Calculated properties

Q: What does r2SCAN give for MoON (P2<sub>1</sub>/m, No. 11)?
A: The enthalpy of formation is -0.96 eV/atom.

Task: estimate the r2SCAN result for Ba<sub>4</sub>Pt<sub>11</sub>In (R-3m, No. 166).
Answer: enthalpy of formation -0.73 eV/atom